Simulation summary

HSEsol gives ZrS3 [P21/m] a volume of 20.8 Å³/atom.